Simulation summary

wurtzite Al$_{0.83}$Sc$_{0.17}$N doped with 2.08% In on the cation sites, unstressed, one Al$_{39}$Sc$_{8}$InN$_{48}$ SQS, uniform polarity inversion across the flat-layer hexagonal state
functional: HSE06 on r2SCAN+rVV10 geometries
remark: not checked against measurements
switching barrier: 160.0 meV per formula unit

polar orthorhombic (Pca21) HfO2 with Si on 6.25% of the cation sites, (111) film at +1% biaxial strain, one quasi-random Hf30Si2O64 cell, uniform polarization reversal with the polar and spacer layers swapping roles
functional: LDA
remark: not checked against measurements
switching barrier: 60.9 meV per formula unit
energy of the reversed state relative to the start, with the dopants left in place: 0.0 meV per formula unit
spontaneous polarization (half the charge switched along c): 42.4 μC/cm²

HfO$_{2}$:Yb (Pca2₁, 12.5% cation-site substitution, 3.12% of O sites vacant for charge balance), zero stress, one Hf$_{28}$Yb$_{4}$O$_{62}$ SQS supercell, coherent switching path through the t-phase
functional: HSE06 on r2SCAN+rVV10 geometries
remark: not checked against measurements
switching barrier: 37.0 meV per formula unit

wurtzite Al$_{0.83}$Sc$_{0.17}$N doped with 16.7% Ga on the cation sites, unstressed, one Al$_{32}$Sc$_{8}$Ga$_{8}$N$_{48}$ SQS, uniform polarity inversion across the flat-layer hexagonal state
functional: r2SCAN+rVV10
remark: not checked against measurements
switching barrier: 204.0 meV per formula unit
energy of the reversed state relative to the start, with the dopants left in place: 2.3 meV per formula unit

wurtzite AlN doped with 8.33% Sc on the cation sites, (0001) film, in-plane biaxial strain 0%, a single quasi-random Al$_{44}$Sc$_{4}$N$_{48}$ configuration, best (lowest) unconstrained path found for reversing P in 48 f.u.
functional: r2SCAN+rVV10
remark: not checked against measurements
switching barrier: 83.5 meV per formula unit

wurtzite AlN doped with 16.7% Lu on the cation sites, +1% biaxially strained (0001) film, disorder represented by a single Al$_{40}$Lu$_{8}$N$_{48}$ SQS, concerted polarization flip through the flat-layered hexagonal structure
functional: r2SCAN
remark: not checked against measurements
switching barrier: 319.7 meV per formula unit
energy of the reversed state relative to the start, with the dopants left in place: 2.3 meV per formula unit
spontaneous polarization (half the charge switched along c): 116.5 μC/cm²

wurtzite AlN doped with 27.1% Sc on the cation sites, -1% biaxially strained (0001) film, disorder represented by a single Al$_{35}$Sc$_{13}$N$_{48}$ SQS, concerted polarization flip through the flat-layered hexagonal structure
functional: PBEsol
remark: not checked against measurements
switching barrier: 303.5 meV per formula unit
energy of the reversed state relative to the start, with the dopants left in place: 2.6 meV per formula unit

wurtzite-structure GaN containing 25 at.% zinc and 25 at.% titanium relative to total cations, zero pressure, single Ga$_{24}$Zn$_{12}$Ti$_{12}$N$_{48}$ SQS realization, lowest switching path found with all atoms free to move independently, 48 f.u.
functional: r2SCAN+rVV10
remark: not checked against measurements
switching barrier: 91.3 meV per formula unit

Pca2₁ ZrO$_{2}$ with Y on 6.25% and Ta on 6.25% of the cation sites, uniform switching through the tetragonal structure, (001) film, ε$_{biax}$ = -2%, one quasirandom Zr$_{28}$Y$_{2}$Ta$_{2}$O$_{64}$ cell
functional: r2SCAN+rVV10
remark: not checked against measurements
switching barrier: 41.8 meV per formula unit
energy of the reversed state relative to the start, with the dopants left in place: -3.7 meV per formula unit
spontaneous polarization (half the charge switched along c): 59.6 μC/cm²

ZrO$_{2}$:Al (Pca2₁, 6.25% cation-site substitution, 1.56% of O sites vacant for charge balance), uniform switching with polar-spacer interchange, (001) film, ε$_{biax}$ = +1%, one quasirandom Zr$_{30}$Al$_{2}$O$_{63}$ cell
functional: HSE06 on r2SCAN+rVV10 geometries
remark: not checked against measurements
switching barrier: 10.2 meV per formula unit

Sn-alloyed polar Pca2₁ HfO$_{2}$ with Sn on 12.5% of cation sites, zero stress, single Hf$_{28}$Sn$_{4}$O$_{64}$ SQS, homogeneous polarization switching via Pbcm, O ions crossing the cation planes
functional: PBEsol
remark: not checked against measurements
switching barrier: 166.4 meV per formula unit
energy of the reversed state relative to the start, with the dopants left in place: 0.2 meV per formula unit
spontaneous polarization (half the charge switched along c): 71.0 μC/cm²

Ti-alloyed polar Pca2₁ Hf$_{0.5}$Zr$_{0.5}$O$_{2}$ with Ti on 6.25% of cation sites, uniform switching through the tetragonal structure, (111) film, ε$_{biax}$ = +2%, one quasirandom Hf$_{15}$Zr$_{15}$Ti$_{2}$O$_{64}$ cell
functional: PBEsol
remark: not checked against measurements
switching barrier: 42.3 meV per formula unit
energy of the reversed state relative to the start, with the dopants left in place: 4.5 meV per formula unit
spontaneous polarization (half the charge switched along c): 47.0 μC/cm²

Hf$_{0.5}$Zr$_{0.5}$O$_{2}$:Ga (Pca2₁, 6.25% cation-site substitution, 1.56% of O sites vacant for charge balance), (001) film, in-plane biaxial strain -1%, a single quasi-random Hf$_{15}$Zr$_{15}$Ga$_{2}$O$_{63}$ configuration, best (lowest) unconstrained path found for reversing P in 32 f.u.
functional: r2SCAN+rVV10
remark: not checked against measurements
switching barrier: 31.7 meV per formula unit

wurtzite GaN with Be on 2.08% of the cation sites and O on 2.08% of the anion sites, stress-free, one quasi-random Ga47BeN47O cell, uniform polarization reversal through the layered hexagonal structure
functional: PBEsol
remark: not checked against measurements
switching barrier: 455.2 meV per formula unit
energy of the reversed state relative to the start, with the dopants left in place: 0.0 meV per formula unit
spontaneous polarization (half the charge switched along c): 133.4 μC/cm²

polar orthorhombic (Pca21) HfO2 with Se on 6.25% of the anion sites, stress-free, Hf32O60Se4 cell, lowest unconstrained path found for polarization reversal in 32 formula units
functional: r2SCAN
remark: not checked against measurements; the path passes a structure below both polar states
switching barrier: 5.8 meV per formula unit

wurtzite-structure GaN containing 16.7 at.% zinc and 16.7 at.% titanium relative to total cations, zero pressure, single Ga$_{32}$Zn$_{8}$Ti$_{8}$N$_{48}$ SQS realization, lowest switching path found with all atoms free to move independently, 48 f.u.
functional: r2SCAN+rVV10
remark: not checked against measurements
switching barrier: 105.3 meV per formula unit

wurtzite-structure AlN containing 12.5 at.% magnesium and 12.5 at.% titanium relative to total cations, unstressed, one Al$_{36}$Mg$_{6}$Ti$_{6}$N$_{48}$ SQS, uniform polarity inversion across the flat-layer hexagonal state
functional: HSE06 on r2SCAN+rVV10 geometries
remark: not checked against measurements
switching barrier: 110.8 meV per formula unit

HfO$_{2}$ (Pca2₁), (001) film, 0% biaxial strain, homogeneous switching via Pbcm with O crossing the cation planes
functional: HSE06 on r2SCAN+rVV10 geometries
remark: not checked against measurements
switching barrier: 202.0 meV per formula unit

Hf$_{0.5}$Zr$_{0.5}$O$_{2}$:Y (Pca2₁, 6.25% cation-site substitution, 1.56% of O sites vacant for charge balance), (001) film, in-plane biaxial strain -2%, a single quasi-random Hf$_{15}$Zr$_{15}$Y$_{2}$O$_{63}$ configuration, best (lowest) unconstrained path found for reversing P in 32 f.u.
functional: PBEsol
remark: not checked against measurements; the path passes a structure below both polar states
switching barrier: 27.6 meV per formula unit

Si-alloyed polar Pca2₁ Hf$_{0.5}$Zr$_{0.5}$O$_{2}$ with Si on 6.25% of cation sites, uniform switching with polar-spacer interchange, (111) film, ε$_{biax}$ = -1%, one quasirandom Hf$_{15}$Zr$_{15}$Si$_{2}$O$_{64}$ cell
functional: PBEsol
remark: not checked against measurements; another path to the same state is lower
switching barrier: 38.4 meV per formula unit

polar orthorhombic (Pca21) Hf0.5Zr0.5O2 with Y on 3.12% of the cation sites, Ga on 3.12% of the cation sites and compensating vacancies on 1.56% of the O sites, stress-free, one quasi-random Hf15Zr15YGaO63 cell, lowest unconstrained path found for polarization reversal in 32 formula units
functional: HSE06 on r2SCAN+rVV10 geometries
remark: not checked against measurements
switching barrier: 31.9 meV per formula unit

HfO$_{2}$ in the polar orthorhombic phase (space group Pca2_1, No. 29) with uncompensated V_O on 1.56% of O sites, uniform P → −P switching, O through the cation planes via Pbcm, unstressed Hf$_{32}$O$_{63}$ cell
functional: PBEsol
remark: not checked against measurements
switching barrier: 158.8 meV per formula unit
energy of the reversed state relative to the start, with the dopants left in place: 0.0 meV per formula unit
spontaneous polarization (half the charge switched along c): 67.1 μC/cm²

polar orthorhombic (space group No. 29) Hf$_{0.5}$Zr$_{0.5}$O$_{2}$ with Sn on 6.25% of cation sites and uncompensated V_O on 3.12% of the O sublattice, stress-free cell, one SQS of composition Hf$_{15}$Zr$_{15}$Sn$_{2}$O$_{62}$, uniform +P to -P reversal, polar ↔ spacer layers
functional: r2SCAN
remark: not checked against measurements
switching barrier: 63.6 meV per formula unit
energy of the reversed state relative to the start, with the dopants left in place: 40.6 meV per formula unit
spontaneous polarization (half the charge switched along c): 45.9 μC/cm²

wurtzite GaN doped with 8.33% B on the cation sites, (0001) film, in-plane biaxial strain -3%, a single quasi-random Ga$_{44}$B$_{4}$N$_{48}$ configuration, best (lowest) unconstrained path found for reversing P in 48 f.u.
functional: r2SCAN+rVV10
remark: not checked against measurements
switching barrier: 129.6 meV per formula unit

w-AlN with 8.33% B on the cation sublattice, ordered as complete columns parallel to c, mechanically free, Al$_{44}$B$_{4}$N$_{48}$ cell, lowest of the unconstrained pathways found for reversing the polarization of 48 formula units
functional: HSE06 on r2SCAN+rVV10 geometries
remark: not checked against measurements
switching barrier: 84.3 meV per formula unit

ZrO$_{2}$:Gd (Pca2₁, 6.25% cation-site substitution, 1.56% of O sites vacant for charge balance), (111) epitaxial film, biaxial strain of +2%, alloy modelled by one Zr$_{30}$Gd$_{2}$O$_{63}$ SQS, spatially uniform switching by oxygen transit through the metal planes, via Pbcm
functional: r2SCAN+rVV10
remark: not checked against measurements
switching barrier: 156.5 meV per formula unit
energy of the reversed state relative to the start, with the dopants left in place: 0.6 meV per formula unit
spontaneous polarization (half the charge switched along c): 72.0 μC/cm²
spontaneous polarization (normal to the film): 40.8 μC/cm²

wurtzite AlN doped with 16.7% La on the cation sites, (0001) film, in-plane biaxial strain -1%, a single quasi-random Al$_{40}$La$_{8}$N$_{48}$ configuration, best (lowest) unconstrained path found for reversing P in 48 f.u.
functional: r2SCAN+rVV10
remark: not checked against measurements
switching barrier: 48.8 meV per formula unit

HfO$_{2}$:Sr (Pca2₁, 3.12% cation-site substitution, 1.56% of O sites vacant for charge balance), (111) film, in-plane biaxial strain -2%, a single quasi-random Hf$_{31}$SrO$_{63}$ configuration, best (lowest) unconstrained path found for reversing P in 32 f.u.
functional: r2SCAN+rVV10
remark: not checked against measurements
switching barrier: 29.3 meV per formula unit

wurtzite Al$_{0.67}$Sc$_{0.33}$N doped with 2.08% In on the cation sites, zero pressure, single Al$_{31}$Sc$_{16}$InN$_{48}$ SQS realization, lowest switching path found with all atoms free to move independently, 48 f.u.
functional: r2SCAN
remark: not checked against measurements
switching barrier: 67.3 meV per formula unit

wurtzite AlN with Mg on 16.7% of the cation sites and Ta on 8.33% of the cation sites, (0001) film at +1% biaxial strain, one quasi-random Al36Mg8Ta4N48 cell, lowest unconstrained path found for polarization reversal in 48 formula units
functional: r2SCAN+rVV10
remark: not checked against measurements
switching barrier: 77.5 meV per formula unit

Pca2₁ HfO$_{2}$ with Gd on 3.12% and Ta on 3.12% of the cation sites, stress-free cell, one SQS of composition Hf$_{30}$GdTaO$_{64}$, uniform +P to -P reversal, polar ↔ spacer layers
functional: LDA
remark: not checked against measurements; another path to the same state is lower
switching barrier: 127.8 meV per formula unit

w-Al$_{0.75}$Sc$_{0.25}$N with Mg at 6.25% of the metal sites and charge-balancing vacancies at 2.08% of the N sites, unstressed, one Al$_{33}$Sc$_{12}$Mg$_{3}$N$_{47}$ SQS, uniform polarity inversion across the flat-layer hexagonal state
functional: LDA
remark: not checked against measurements
switching barrier: 57.3 meV per formula unit
energy of the reversed state relative to the start, with the dopants left in place: 8.1 meV per formula unit